Task: estimate the DFT-r2SCAN result for the CrTi3Te6(11-1) surface (C2/m, no. 12).
Answer: surface energy σ 0.41 J/m²